Task: estimate the r²SCAN+rVV10 result for Si-doped m-Hf0.5Zr0.5O2 (P21/c), 6.25 cat% Si (epitaxially strained to the (001) plane of the polar phase at -1% biaxial strain, in its own lowest-energy orientation, single Hf15Zr15Si2O64 SQS) (remark: the monoclinic phase is strongly distorted).
Answer: mean Bader charge of Si 3.29 e, mean Bader charge of Hf 2.72 e, mean Bader charge of Zr 2.69 e and mean Bader charge of O -1.37 e

Task: estimate the r²SCAN+rVV10 result for HfO2:Si (Pca2₁, Si on 6.25% of cation sites) ((001) thin film under -3% biaxial strain, one quasirandom Hf30Si2O64 supercell).
Answer: mean Bader charge of Si 3.29 e, mean Bader charge of Hf 2.72 e and mean Bader charge of O -1.38 e